First-principles data

| Crystal | Space group | System | Theory | Remark | Result |
|---|---|---|---|---|---|
| tetragonal Sc<sub>6</sub>In<sub>2</sub>ON | P4/mmm, no. 123 | - | GGA-PBEsol | - | density of states within about 0.2 eV of the Fermi energy 0.546 states/eV per atom; G<sub>H</sub> 81.32 GPa; E<sub>VRH</sub> 196.1 GPa; elastic constant C<sub>11</sub> 219.9 GPa; elastic constant C<sub>12</sub> 57.02 GPa; elastic constant C<sub>13</sub> 57.27 GPa |
| trigonal Pb<sub>3</sub>Zn<sub>5</sub>S<sub>6</sub>Te<sub>2</sub> | P3m1, no. 156 | - | r²SCAN | - | mass density 5.397 g/cm^3; mean NN distance 2.495 Å; lattice constant a 4.046 Å; unit-cell parameter c 30.30 Å; average Pb-site bond length (4 nearest neighbors) 2.881 Å |
| triclinic MnAu<sub>2</sub>Ag<sub>6</sub> | P-1, no. 2 | uniaxial [100] strain of -1% | v2-sregTM | - | net magnetization 0.5 μB/atom |
| tetragonal HfRhIn<sub>5</sub> | P4/mmm, no. 123 | - | PET-OMat-S (machine-learned potential) | - | G<sub>H</sub> 28.76 GPa; E<sub>VRH</sub> 77.06 GPa; elastic constant C<sub>11</sub> 127.3 GPa; elastic constant C<sub>12</sub> 46.26 GPa; elastic constant C<sub>13</sub> 67.07 GPa; elastic constant C<sub>33</sub> 106.6 GPa |
| Tl2VCl5Br | I4mm | - | PET-OMat-S (machine-learned potential) | - | heat of formation -1.2 eV/atom |
| trigonal Cd<sub>3</sub>Be<sub>5</sub>S<sub>4</sub>Se<sub>4</sub> | P3m1, no. 156 | at 8 gigapascals | r²SCAN+D4 | - | cell volume per atom 18 A^3/atom |
| triclinic C<sub>46</sub>H<sub>44</sub>N<sub>6</sub>O<sub>2</sub> | P-1, no. 2 | - | PBEsol+D3 | - | calculated band-gap energy 0.9 eV |
| cubic Hf<sub>4</sub>GaO<sub>8</sub> | F-43m, no. 216 | (001) plane strained biaxially by -1% | r²SCAN+SOC | - | density of states within about 0.4 eV of the Fermi energy 0.225 states/eV per atom; strain energy 1.121 meV atom⁻¹; half-trace of the in-plane stress tensor (compression negative) -1.093 GPa |
| cubic VReFe<sub>4</sub> | F-43m, no. 216 | - | GGA-PBEsol | - | density of states within about 0.2 eV of the Fermi energy 1.324 states/eV per atom; spin polarization near E<sub>F</sub> 22.88 %; G<sub>H</sub> 139.6 GPa; E<sub>VRH</sub> 359.5 GPa; elastic constant C<sub>11</sub> 448.9 GPa; elastic constant C<sub>12</sub> 199.4 GPa |
| trigonal TlCdCrF<sub>6</sub> | P312, no. 149 | - | vdW-DF2 | doubtful: it includes the strain energy of another functional's geometry | heat of formation -2.7 eV/atom |
| rhombohedral CaFeSb<sub>2</sub>O<sub>6</sub> | R3, no. 146 | - | DFT-LDA | - | net magnetization 0.4 μB/atom |
| hexagonal Ni<sub>3</sub>In<sub>2</sub>Bi | P6/mmm, no. 191 | (0001) plane strained biaxially by +1.5% | LDA (VWN) | - | calculated band-gap energy 0.0 eV |
| cubic LiLuNiSi | F-43m, no. 216 | - | GGA-PBEsol | - | harmonic average of the effective mass of holes over crystal directions 0.349 m₀ |
| Mg3Bi2S2Cl8 | C2/m | - | rev-vdW-DF2+U | - | effective mass of electrons 0.91 m₀ |
| tetragonal Ni<sub>3</sub>Co<sub>4</sub>Al | P4/mmm, no. 123 | keeping the Ti<sub>3</sub>Co<sub>4</sub>Al lattice | DFT-LDA | - | net magnetization 1.0 μB/atom |
| rhombohedral COSe | R3m, no. 160 | (10-10) plane strained biaxially by +4.5% | rVV10 | - | cell volume per atom 24 A^3/atom |